Computed values

- Heusler TaRu2Al (Fm-3m), (110) surface, 6.5 Å film: PET-OMat-S (machine-learned potential) surface energy per unit area 2.6 J m-2
- 2H-TaS2, nanosheet, N = 2 layers: DFT-LDA density of states N(E) averaged over approximately EF ± 0.2 eV 0.745 states/eV per atom
- CdCoF4 (Cmmm), (010) surface, 13.9 Å film: RPBE ionisation energy 5.3 eV
- stannite-type Cu2FeSnSe4, neutral Sn vacancy defect (Vac_{Sn}), 32-atom host supercell, chemical potentials taken from the elemental phases: MACE-MPA-0 (machine-learned potential) E_f 1.5 eV
- TiWSi4 (titanium tungsten silicide) (Amm2, orthorhombic), (010) surface plane, 5.0 Å thin film: PET-OMAD-S (machine-learned potential) surface energy per unit area 2.2 J m-2
- Hf2TeSe3 (P-3m1, trigonal), substitutional Nb impurity at the Hf site (Nb_{Hf}) (next to 4 Se and 2 Te), 25% Nb-doped: r2SCAN+D3(BJ) density of states N(E) averaged over approximately EF ± 0.4 eV 0.304 states/eV per atom
- alpha-quartz GeO2 (P3221, trigonal), (0001) surface plane, 9.5 Å thin film: HSE06@PBE computed energy gap 5.5 eV [lab value: bulk GeO2 (hexagonal, quartz type, P3121): band gap = 6.6 eV]
- SnPtS4 (tin platinum sulfide) (P2/m, monoclinic), nanosheet, N = 2 layers: rev-vdW-DF2 ionisation energy 6.4 eV
- CdHg2Zn2Te5 (cadmium mercury zinc telluride) (Imm2, orthorhombic): DFT (PBEsol) volume 32 Å³ per atom
- V3TaNb2C6 (vanadium tantalum niobium carbide) (P-6, hexagonal): PET-OMAD-S (machine-learned potential) Voigt–Reuss–Hill shear modulus 108.2 GPa, Young's modulus E in the Hill approximation 284.4 GPa, elastic stiffness c11 377.0 GPa, elastic stiffness c12 210.6 GPa, elastic stiffness c13 143.2 GPa, elastic stiffness c33 566.2 GPa
- NbWAl6 intermetallic (Cmmm, orthorhombic), substitutional Zn impurity at the Al site (Zn_{Al}) (site 1 of 3), 1-in-24 replacement: DFT (PBEsol) density of states N(E) averaged over approximately EF ± 0.4 eV 0.276 states/eV per atom
- InBNP (P3m1, trigonal), (11-20) surface plane, 6.8 Å thin film: MACE-MPA-0 (machine-learned potential) surface energy per unit area 0.5 J m-2